Simulation summary

[HSE06 (partly with r2SCAN force constants) + T-matrix and Boltzmann transport] 3C-SiC (F-43m), H dopant on a C site, q = +3, n_def = 1 × 10²⁰ cm⁻³, no scattering by free carriers (remark: the same calculation in r2SCAN missed its lab check on dopants that give free carriers; the defect's scattering is probably a little low; from a small supercell, whose images affect the defect strongly; rough, as an atom is too loosely held to be harmonic): average phonon-defect scattering rate at 2 THz due to force-constant changes only = 2.4 ns⁻¹, average phonon-defect scattering rate at 3 THz due to force-constant changes only = 140 ns⁻¹, average phonon-defect scattering rate at 4 THz due to force-constant changes only = 79 ns⁻¹, average phonon-defect scattering rate at 6 THz due to force-constant changes only = 24 ns⁻¹, average phonon-defect scattering rate at 8 THz due to force-constant changes only = 140 ns⁻¹, average phonon-defect scattering rate at 12 THz due to force-constant changes only = 94 ns⁻¹
[HSE06 (partly with r2SCAN force constants) + T-matrix and Boltzmann transport] C (Fd-3m), Pd at a substitutional site, q = +2, n_def = 1 × 10²⁰ cm⁻³, no scattering by free carriers (remark: the same calculation in r2SCAN missed its lab check on dopants that give free carriers; from a small supercell, whose images affect the defect strongly): average phonon-defect scattering rate at 4 THz due to force-constant changes only = 0.25 ns⁻¹, average phonon-defect scattering rate at 6 THz due to force-constant changes only = 1.4 ns⁻¹, average phonon-defect scattering rate at 8 THz due to force-constant changes only = 5.9 ns⁻¹, average phonon-defect scattering rate at 12 THz due to force-constant changes only = 200 ns⁻¹, average phonon-defect scattering rate at 16 THz due to force-constant changes only = 110 ns⁻¹, average phonon-defect scattering rate at 24 THz due to force-constant changes only = 100 ns⁻¹